Calculated properties

* oxygen on a monolayer of Al on Rh on Al(111) at +2% strain: r2SCAN (VASP, free layers: 2, k points: 16, layers: 4) energy of adsorption of oxygen at 1/4 ML surface coverage -4.47 eV, work function change at 1/4 ML 0.11 eV
* Si0.5Ge0.5 contacted by amorphous Ti0.33(Si,Ge)0.67 (sample 4) with Se in place of Ge at site 3 of plane 5 (neighboring atoms: 1 Ge, 3 Si): r2SCAN (our DFT code, on VASP's structure, k points: 4) segregation energy with respect to a bulk site -0.33 eV, electron Schottky barrier shift Δφ_Bn -0.489 eV